DFT-r2SCAN predicts that GaInMg in #216 has an interband ε2 (0.5 eV) of 12, an interband ε2 (0.75 eV) of 5.1, an interband ε2 (1 eV) of 34, an interband ε2 (1.25 eV) of 28, an interband ε2 (1.5 eV) of 27 and an interband ε2 (2 eV) of 32. DFT-r2SCAN gives CsC8 in #191 an interband ε2 (0.5 eV) of 23, an interband ε2 (0.75 eV) of 5.0, an interband ε2 (1 eV) of 2.4, an interband ε2 (1.25 eV) of 1.1, an interband ε2 (1.5 eV) of 0.68 and an interband ε2 (2 eV) of 0.35. DFT-r2SCAN gives Ag2Eu3 in #127 an interband ε2 (0.5 eV) of 60, an interband ε2 (0.75 eV) of 49, an interband ε2 (1 eV) of 31, an interband ε2 (1.25 eV) of 24, an interband ε2 (1.5 eV) of 19 and an interband ε2 (2 eV) of 11. DFT-r2SCAN gives SnGaPt2Sr in #11 an interband ε2 (3 eV) of 7.9 and an interband ε2 (5 eV) of 5.6. DFT-r2SCAN predicts that Ir2AgZn3 in Cmmm has an interband ε2 (3 eV) of 10 and an interband ε2 (5 eV) of 7.0. r²SCAN+rVV10 predicts that AgBa2Sb2 in #12 has an interband ε2 (0.5 eV) of 0.10, an interband ε2 (0.75 eV) of 0.45, an interband ε2 (1 eV) of 2.2, an interband ε2 (1.25 eV) of 4.5, an interband ε2 (1.5 eV) of 9.3 and an interband ε2 (2 eV) of 15. DFT-r2SCAN predicts that ordered Mg2In0.5Ga0.5 in #12 has an interband ε2 (0.5 eV) of 84, an interband ε2 (0.75 eV) of 52, an interband ε2 (1 eV) of 58, an interband ε2 (1.25 eV) of 40, an interband ε2 (1.5 eV) of 32 and an interband ε2 (2 eV) of 27. DFT-r2SCAN gives Au2Sr2Ge in #12 an interband ε2 (3 eV) of 5.7 and an interband ε2 (5 eV) of 4.5.